r2SCAN+rVV10 run on Ta(110) (clean surface), Ge atom (in GeH; bonded to H, and to 4 Ta of the surface) of reacted GeH4 (split into GeH (on Ta) and 3 × H (on Ta)), surface concentration Γ = 0.81 nm⁻² (remark: other products may be lower) finished: bond length Ge-H = 1.53 Å, shortest bond length Ge-Ta (to the surface) = 2.56 Å, longest bond length Ge-Ta (to the surface) = 2.92 Å, height above the adsorbate-free surface's top heavy atom = 1.9 Å